Crystal	Space group	System	Method	Remark	Result
trigonal TePCl	P3m1	at the lattice parameters of TeAsCl	r²SCAN+D3(BJ)	-	calculated E$_{g}$^dir 1.033 eV
tetragonal BeCu$_{2}$GeSe$_{4}$	I-4	-	hybrid DFT (HSE06)	-	calculated E$_{g}$^dir 1.607 eV
rhombohedral Pb$_{4}$CdS$_{2}$Se$_{3}$	R3m	at a pressure of 8 GPa	r²SCANh	doubtful	calculated E$_{g}$^dir 0.740 eV
monoclinic C$_{6}$N$_{6}$S$_{3}$	P2$_{1}$	-	r²SCAN+D3(BJ)	-	calculated E$_{g}$^dir 1.760 eV
triclinic TeS	P1	at a pressure of 1 GPa	BLYP	-	calculated E$_{g}$^dir 0.655 eV
orthorhombic zinc metasilicate	Ibam	uniaxial strain ∥ [001]: +2%	DD-r²SCANH	-	calculated E$_{g}$^dir 7.858 eV
monoclinic Sc$_{2}$Sb$_{2}$Se$_{3}$Te$_{3}$	Pm	at a pressure of 4 GPa	rev-vdW-DF2	-	calculated E$_{g}$^dir 0.332 eV
orthorhombic In$_{2}$Al$_{3}$As$_{3}$Sb$_{2}$	Imm2	-	TPSSh	-	calculated E$_{g}$^dir 0.985 eV
tetragonal Ba$_{2}$PbSn$_{2}$O$_{7}$	I4/mmm	at a pressure of 10 GPa	DFT-PBEsol	-	calculated E$_{g}$^dir 3.178 eV
trigonal Cd$_{6}$TeS$_{5}$	P31m	-	DFT (r2SCAN)	-	calculated E$_{g}$^dir 1.395 eV
trigonal HfTi$_{3}$Si$_{2}$C$_{6}$	P3m1	uniaxially strained by +2.4% along [11-20], zero transverse strain	B3PW91	-	calculated E$_{g}$^dir 1.921 eV
Mg2Al2S2Se3	P-3m1	-	HSE06+D3(BJ)	-	calculated E$_{g}$^dir 2.492 eV; direction-averaged hole mass m$_{h}$ (harmonic mean) 0.545 m₀